First-principles data

Q: What does transition-state theory on HSE06-D3(BJ)//r2SCAN+rVV10 with a ωB97M-V cluster correction give for the etch step (*Si)(*SiH)2SiH + HF(g) → (*Si)(*SiH)2SiF + H2(g) (HF replacing H) on Si(110) with a monolayer of H (one on each outermost Si atom) (1.25 nm² cell) (remark: r2SCAN+rVV10 missed its lab check on barriers)?
A: The log10 reaction rate (s⁻¹ per free site, from gas, 1 Torr, 25 °C) is -19.8, the log10 reaction rate (s⁻¹ per free site, from gas, 1 Torr, 250 °C) is -9.9 and the log10 reaction rate (s⁻¹ per free site, from gas, 1 Torr, 600 °C) is -4.5.